When the gas-phase dissociative electron attachment e⁻ + NHiPr → (CH3)2CNH + H⁻ (parent molecule: isopropylaminyl radical) is calculated with PBE0-D3(BJ)//ωB97X-D3(BJ) (remark: not checked against measurements), the 0 K thermochemical limit for the reaction is 0.46 eV.
We ran optB88-vdW//rev-vdW-DF2 on the reaction RhF6(g) + 2 NH3(g) → Rh(s) + N2(g) + 6 HF(g) (remark: this method missed its lab check, putting depositions too far uphill) and found that its reaction energy without zero-point or thermal corrections is -5.39 eV, its reaction free energy ΔG(T = 200 °C, p_i = 1 bar for each gas) is -8.30 eV, its reaction free energy ΔG(T = 300 °C, p_i = 1 bar for each gas) is -8.85 eV and its reaction free energy ΔG(T = 400 °C, p_i = 1 bar for each gas) is -9.41 eV.
We ran harmonic transition-state theory on RPBE//rev-vdW-DF2 on the loss of one H atom from adsorbed CH₂CH to the Cu(111) surface, leaving CH₂C* and H* and found that its log10(k_f/s⁻¹) at 200 °C is 3.6, its log10(k_f/s⁻¹) at 300 °C is 5.2, its log10(k_f/s⁻¹) at 400 °C is 6.4 and its log₁₀(k_−1/s⁻¹), reverse step, per site with θ = 1 for each reacting adsorbate, T = 300 °C is 6.9.
When a free-standing (101) slab of tetragonal (P42/nmc) HfO₂ with 5 cation layers (indexed on a 3.6 × 3.6 × 5.2 Å cell, with 4 × (O replaced by NH) on each face per 45 Å² cell) is calculated with r²SCAN+rVV10 (remark: not checked against measurements; it may have no barrier to the lower form; sensitive to the arrangement of H; only metastable; the k-mesh can miss a band edge), the EA (bulk band edge, mean of both faces) is 0.86 eV.
We ran r²SCAN+rVV10 on the reaction Si-C + H2 → Si-H + H-C of one molecule with one Si-C bond in hydrogen-free silicon oxycarbide glass with 9 atomic percent carbon (simulated as Si₄₂C₁₀O₆₄) (at one 1.89 Å bond picked as typical, with the attacked Si bonded to 3 O and 1 C, and the leaving C to 4 Si at angles of 107°, 114° and 117° to the bond, in the product) (remark: the glass is a bond-switching model) and found that its Bader charge on Si at the site of attack is 3.12 e, its Bader charge of the leaving carbon is -2.16 e, its Bader charge of the molecule's attacking hydrogen is -0.66 e and its net Bader charge on the transferring H is 0.04 e.
We ran optB88-vdW//rev-vdW-DF2 on CH₃C(CH₂)N* on NiSi(010) (Ni/Si termination, cell with b < a < c) (remark: the same calculation in rev-vdW-DF2 missed its lab check) and found that its E_form (ref. CH₄(g), NH₃(g), H₂(g)) is 1.77 eV.
When PbPd₃ (Pm3̄m, no. 221) (r2SCAN structure) is calculated with HSE06 hybrid DFT, the G/A (ballistic) across (001) is 0.136 ×10¹⁵ S/m², the G/A (ballistic) across (110) is 0.142 ×10¹⁵ S/m² and the G/A (ballistic) across (111) is 0.143 ×10¹⁵ S/m².
When the gas-phase reaction Al(CH3CH(CH2)CH3)F2 → Al(CH3CH(CH2)CH3)F + F is calculated with a collision-limit estimate on PBE0-D3(BJ) with Lindemann falloff (remark: not checked against measurements), the decadic logarithm of the maximum rate coefficient in s⁻¹ at 300 °C in 100 Pa of N₂ is -40.2.
We ran PBE0-D3(BJ)//ωB97X-D3(BJ) on the appearance of F⁺ from gaseous MoH₂F₂ under electron impact (co-products: MoH₂F + 2 e⁻) (remark: not checked against measurements; a ground state's spin is unsure) and found that its 0 K thermochemical limit for the reaction is 22.68 eV.
We ran r2SCAN meta-GGA on an O atom (bonded to 2 In and 1 Ga; 1.84 Å from the defect) at an O vacancy holding two H (charge +2; as one H on metal and a hydroxyl; the missing O was bonded to 3 Ga; nearest metals Ga at 1.6 Å, Ga at 2.1 Å, Ga at 2.7 Å, Ga at 2.9 Å and In at 3.4 Å) in amorphous InGaZnO₄ quenched at 3 K/ps (remark: not checked against measurements; a learned potential made the glass; includes a lasting rearrangement of the glass; without the cell's charged background, about 0.2 eV higher per unit of positive charge; with the core hole its sign may differ) and found that its initial-state oxygen 1s core-electron binding energy minus its mean value in the film without defects is -0.61 eV and its O 1s BE shift (initial state only, same atom, defective minus pristine) is 0.26 eV.
We ran PBEsol + a wind-force scattering model on the jump of one host Pd atom into a neighboring Pd vacancy in Pd2Si (P-62m) (2.97 Å jump with fractional vector 0.26, -0.26, 0, from the 3f Pd site to an equivalent one) (remark: the same calculation in r2SCAN missed its lab check; the crystal distorts easily, so it may depend on the cell; may depend on the cell's size; its sign is often wrong in transition metals) and found that its electron-wind parameter K = ρZ_wind for I ∥ jump vector, counted negative when the wind drives the atom along the electron flow is -151 μΩ-cm.
When the gas-phase reaction Nb(N(CH3)2)5 → Nb(CH3NCH2)(N(CH3)2)3 + HN(CH3)2 is calculated with RPBE//PBE0-D3(BJ) (remark: not checked against measurements), the enthalpy of reaction at 298 K is -2.5 kJ/mol.
When the third transition state in the aqueous cleavage of the Ge-O bond of GeCl(OH)2-OGeH3 (a cluster model of GeO2) by H2O2 (keeping its O-O bond) (3 further explicit waters, etchant at 1 mol/L, associative path; at this point: Ge-O breaks) is calculated with ωB97M-V/SMD//B3LYP-D4, the Wiberg bond index (WBI) for the Ge-O bond to the departing group is 0.15, the IAO net charge q(Ge) of the central atom is 1.59 e and the IAO atomic charge on the departing O atom is -0.84 e.
When the B_Si-C_N associate in beta-Si₃N₄ (P6₃/m, no. 176) (charge +2, C1 symmetry, local vibrational mode: the 2nd highest of 3) is calculated with r2SCAN meta-GGA, the mode frequency (harmonic) is 1191 1/cm, the harmonic local-mode frequency with boron-10 substituted for the defect's boron-11 atom is 1223 1/cm and the harmonic frequency ω with nitrogen-15 substituted for one nitrogen-14 atom at a distance of 1.47 Å from the defect's boron is 1184 1/cm.
We ran DLPNO-CCSD(T)/CBS//B3LYP-D4 plus ωB97M-V/SMD solvation on the formation of SbH₂Br and InBrCl₂(H₂O) from Br₂ and InCl₂(SbH₂)(H₂O) in aqueous solution (undissociated molecules at 1 mol/L in pure water, no explicit solvent) (remark: checked against only a few measurements) and found that its ΔG of reaction (25 °C) is -216.2 kJ/mol.
We ran ωB97M-V//ωB97X-D3(BJ) on the gas-phase dissociation MgEt(NH2)⁺ → Mg(NH2)⁺ + C2H5 (remark: not checked against measurements) and found that its energy change on dissociation at 0 K is 1.40 eV.
We ran PBE0-D3(BJ)/SMD//B3LYP-D4 with no outer waters on the aqueous equilibrium [Ru(H2O)6]³⁺ + NH3 ⇌ [Ru(NH3)(H2O)5]³⁺ + H2O (remark: the same calculation in ωB97M-V/SMD missed its lab check; the method's mean absolute error on like measurements is 8.8 log units) and found that its lg K for complex formation at 25 °C is 13.4.
We ran PBE0-D3(BJ)//ωB97X-D3(BJ) on the gas-phase dissociative ionization e⁻ + GaBr2I → GaBrI⁺ + Br + 2 e⁻ (remark: not checked against measurements) and found that its 0 K thermochemical limit for the reaction is 11.04 eV.
When the etch step (*Ge)(*GeH)(*Si)Si(OH) + H2O(g) → (*Ge)(*Si)Si(OH)2 + *GeH2 (H2O breaking the Si-Ge dimer bond) on Si0.5Ge0.5(100)-(2×1), with one H on each dimer atom (at the Si that starts bonded to O at 1.66, Si at 2.36, Ge at 2.40 and Ge at 2.46 Å, whose 2.46 Å bond breaks, 1.22 nm² cell) is calculated with rev-vdW-DF2//r²SCAN+rVV10 (remark: not checked against measurements; one random arrangement of the alloy), the energy change on adsorption of the intact reactant (negative if bound) is -0.43 eV and the reaction energy ΔE_r (product relative to isolated reactants) is -0.92 eV.
We ran HSE06 hybrid DFT on the Zn_Si-Naᵢ associate in Si-I (in its lowest form at each charge) and found that its ΔE_f (q = 0) at a hydrostatic volume change ΔV/V_0 = -1.5% is 161 meV, its ΔE_f (q = 0) at a hydrostatic volume change ΔV/V_0 = +1.5% is -160 meV, its ΔE_f at -2% biaxial strain in the (001) plane, lowest-energy defect orientation, q = 0 is 213 meV, its ΔE_f at +2% biaxial strain in the (001) plane, lowest-energy defect orientation, q = 0 is -308 meV, its formation energy at -1% strain under [110] uniaxial stress relative to the unstrained crystal, charge state 0, energetically most favourable orientation is 24 meV and its formation energy at +1% strain under [110] uniaxial stress relative to the unstrained crystal, charge state 0, energetically most favourable orientation is -85 meV.
We ran r²SCAN + Landauer transport on Ru at the Σ5 (310)[001] symmetric tilt grain boundary in bcc Mo (substituting for Mo, 6.37 solute atoms per nm²) (remark: this method missed its lab check on pure metals' clean boundaries; may not be converged) and found that its solute-induced increase in specific grain boundary resistance is 0.096 fΩ m², its Sharvin-corrected specific resistance is 0.764 fΩ m², its mean reflection coefficient for electrons is 48.4 % and its conductance per area from the Landauer formula is 0.6333 ×10¹⁵ S/m².
We ran HSE06 hybrid DFT on a Si atom (bonded to 1 O at 1.62 Å and 3 Si at 2.38 to 2.45 Å; 0.4 Å into the Si from the interface) in a stack of Si(001) with an overlayer of HfSiO₄ (remark: one small model of the interface) and found that its IAO partial charge on Si in the ground state is 0.64 e.
When ZrF₃(NH₂) → ZrF₃ + NH₂ (gas phase) is calculated with PBE0-D3(BJ)//ωB97X-D3(BJ) (remark: not checked against measurements), the D_0 is 4.25 eV.
When (3-aminopropyl)triethoxysilane adsorbed on hydroxylated monoclinic ZrO2(-111), with 4.5 bridging OH per nm² (coverage 0.75 per nm², intact) is calculated with r²SCAN+rVV10 (remark: not checked against measurements; a bond of the surface opens), the E_ads (negative for stable adsorption) is -2.17 eV.
We ran RPBE on rescaled rev-vdW-DF2 geometries on N-doped W(110) (one substitutional N in the topmost layer) (N relaxes off the site) (remark: the same calculation in rev-vdW-DF2 missed its lab check on pure metals; metastable, as the impurity lies lower away from the site) and found that its energy change on replacing one tungsten atom with nitrogen drawn from gaseous NH₃ less 3/2 H₂, the removed atom going to solid tungsten is 1.08 eV and its E_segr from a like site at 4.4 Å depth to this site (negative if exothermic) is -2.23 eV.
When the reaction O-SiH(NMe2)2* + H2O + H2O → O-SiH(NMe2)(OH)* + HNMe2 + H2O (co-reactant's ligand exchange; following O-H* + SiH(NMe2)3 → O-SiH(NMe2)2* + HNMe2; the grafted Si is bonded to one O of the surface) on α-cristobalite SiO₂(101) with 4.9 Q3 silanols (single Si-OH) per nm² (1.63 nm² cell) is calculated with r²SCAN+rVV10, the length of the newly formed Si-O bond in the product is 1.63 angstrom.
When a freestanding (110) thin film (t = 2.95 nm) of AlRu (Pm3̄m, no. 221) (14 atomic layers, 300 K, current along [1-10]) is calculated with RPBE on rescaled r²SCAN geometries (remark: not checked against measurements; functionals differ widely on its moments), the Sharvin conductance per unit width is 35.1 G₀/nm, the ballistic electrical conductance divided by cross-section area is 0.911 ×10¹⁵ S/m², the conductance per unit cross section relative to bulk in the ballistic limit is 0.686 and the σ/σ_bulk (same constant τ) is 0.566.
We ran BEEF-vdW on rescaled rev-vdW-DF2 geometries on a layer of atomic O on the Si-terminated tetragonal MoSi2(112) surface (4.8 O atoms/nm²) (remark: the same calculation in rev-vdW-DF2 missed its lab check on pure metals) and found that its mean adsorption energy per O atom (O taken from gaseous H2O minus H2, negative if exothermic) is -0.96 eV.
We ran ωB97M-V//PBE0-D3(BJ) on the gas-phase reaction SnMe2(NMe2)2 → SnMe2(NMe2) + NMe2 (remark: not checked against measurements) and found that its bond dissociation enthalpy at 298 K is 252.7 kJ/mol, its free energy change ΔG for the reaction at 298 K, 1 bar is 196 kJ/mol, its free energy change ΔG for the reaction at 500 K, 1 bar is 156 kJ/mol and its free energy change ΔG for the reaction at 700 K, 1 bar is 117 kJ/mol.
When the homogeneous gas reaction PtCl₂(CO)₂ + SiH₃ → PtCl(CO)₂ + SiH₃Cl (abstraction route) is calculated with transition-state theory with Eckart tunneling on CCSD(T)//ωB97X-D3(BJ) (remark: not checked against measurements; in ωB97M-V at 300 °C it's limited by collisions, so only an upper bound; overstated, as the saddle lies below the reactants; strong spin-orbit coupling is left out; its basis overbinds saddles with such heavy atoms, so the barrier is probably too low), the decadic logarithm of the reaction rate constant in cm³ per molecule per second at 100 °C in the high-pressure limit is -9.4, the decadic logarithm of the reaction rate constant in cm³ per molecule per second at 200 °C in the high-pressure limit is -9.4, the decadic logarithm of the reaction rate constant in cm³ per molecule per second at 300 °C in the high-pressure limit is -9.6 and the decadic logarithm of the reaction rate constant in cm³ per molecule per second at 400 °C in the high-pressure limit is -10.0.
When the Moᵢ defect in monoclinic As₂Se₃ is calculated with DD-RSH-CAM (remark: a lower state may be missing; less sure for a partly filled d or f shell; a charge may not be stable; this method missed its lab check), the E(0/−) - E_VBM is 1.56 eV, the E_CBM - E(0/−) is 0.62 eV, the E(−/2−) - E_VBM is 1.59 eV and the E_CBM - E(−/2−) is 0.60 eV.
When the Hᵢ defect in c-BN (charge 0, spin 1/2, about C3v symmetry, nucleus: B with 4 N at 1.52 to 1.57 Å, 3.04 Å from the atom with the most spin, mean of 3 alike) is calculated with PBEsol on HSE06 geometries, the isotropic ¹¹B hyperfine coupling constant is -2.38 MHz, the dipolar hyperfine coupling T of ¹¹B (A∥ = a_iso + 2T) is 0.98 MHz, the ¹¹B nuclear quadrupole coupling eQV_zz/h is 0.22 MHz and the N↑ − N↓ in the atom's Voronoi cell is 0.003 electrons.